Simulation summary

* Mo(110)/w-Al0.67Sc0.33N(0001)/Mo(110) capacitor in short circuit, 8 cation planes thick, ordered alloy with zigzag chains of the rarer cation, bcc Mo strained to fit the film, abrupt single-domain model, with 1/3 N added for each outermost cation at its top interface, polarized away from the top interface, at the interface that the polarization points away from: r²SCAN+rVV10 (remark: not checked against measurements; an electrode reconstructed) 2D density of Sc(film)···Mo(electrode) close contacts 14.5 per nm², min. contact length (film Sc to electrode Mo) 2.79 angstrom, average contact length d_avg from scandium in the film to molybdenum in the electrode 3.22 angstrom